DFT results

Compound  Case  Method  Remark  Energetically favored charge state across the whole 4H-SiC bandgap [e]
B on Si's site with added H near the interface of nitrided SiO2 on 4H-SiC(11-20)  site 1.9 Å into 4H-SiC from slab interface 1  r2SCAN meta-GGA  one site in one model; shallow levels aren't counted  0.00
C substituting for Si close to the interface between Al₂O₃ and 4H-SiC(0001)  Al₂O₃/4H-SiC(0001) (Si face) interface 1, site in the 4H-SiC 4.2 Å from the interface, 4 C neighbours  HSE06 hybrid DFT  one site in one model; shallow levels aren't counted  0.00